{"compound": "amorphous HfO2 surface with F at an areal density of 6.7 atoms/nm²", "system": "surface Hf atom (bonded to 5 O and F, and to F of the adsorbate; 3.2 Å below the adsorbate-free surface's top heavy atom; one of 2 alike) beside reacted XeF2 (split into Xe (with no bond to the surface) and 2 × F (on Hf)), surface concentration Γ = 0.84 nm⁻²", "method": "r2SCAN on r2SCAN+rVV10 geometries", "remark": "one small patch, and a learned potential made the glass; the surface is metastable, as it has a lower form; other products may be lower", "ground-state Bader charge of Hf [e]": 2.70, "QTAIM charge of Hf in the presence of the core hole, including the hole's charge [e]": 2.87, "range (max − min) of Hf 4f7/2 shifts over like atoms in the initial-state approximation [eV]": 0.29}